First-principles data

Q: What does r2SCAN give for Ni4Pt3Zn in Pmma, No. 51?
A: The Zn magnetic moment is -0.04 Bohr magnetons.

Q: What does r2SCAN give for NaCm(CO3)2 in Pmc21, No. 26?
A: The splitting between the top valence band and the next same-spin band is 0.00 eV.

Task: estimate the r2SCAN result for K2ZnSb(SH)S3 in P-1.
Answer: pressure derivative of the band gap -34.6 meV/GPa, calculated volume deformation potential of the band gap aV 0.75 eV, calculated slope of the minimum direct gap vs. ln(V/V0) 0.47 eV and bulk modulus 21.7 GPa

Q: What does r2SCAN+U give for Sr5Ca3CoFe7O24 in Cm, No. 8?
A: The mean net atomic charge of Sr from Bader analysis is 1.62 e, the mean net atomic charge of Ca from Bader analysis is 1.64 e, the mean net atomic charge of Co from Bader analysis is 1.77 e, the mean net atomic charge of Fe from Bader analysis is 1.97 e and the mean net atomic charge of O from Bader analysis is -1.19 e.

Task: estimate the r2SCAN result for LiTbO2 in Pnma, No. 62.
Answer: atomic volume 13 Å³ per atom

Task: estimate the r2SCAN+rVV10 result for HgGa2Br8 in C2/m.
Answer: shortest Ga–Br distance 2.29 angstrom and shortest Hg–Br distance 2.79 angstrom

Task: estimate the r2SCAN result for La4AuGeO in Cmcm, No. 63.
Answer: real part of the dielectric constant at a wavelength of 633 nm -2.1 and imaginary part of the dielectric function at 633 nm 13

Q: What does r2SCAN+rVV10 give for Na6TlCl8 in Fm-3m, No. 225?
A: The ⟨V_Bader⟩(Na) is 9.1 Å^3, the ⟨V_Bader⟩(Tl) is 22.5 Å^3 and the ⟨V_Bader⟩(Cl) is 34.0 Å^3.